At the HSE06 level, a complex of a H interstitial and Sc incorporated on the Zr sublattice in baddeleyite (zirconia) (charge -1, spin 1/2, about C1 symmetry, nucleus: Zr with 7 O at 2.13 to 2.26 Å, with the most spin) (remark: hardly checked against measurements for such a metal; this charge is never the stable one; much of the isotropic part may be the PAW potential's error; the isotropic part is numerically unsure by about 3 MHz; the orbital term is left out, and may be large; the isotropic part lacks core polarization) shows an isotropic ⁹¹Zr hyperfine coupling a of 73.2 MHz.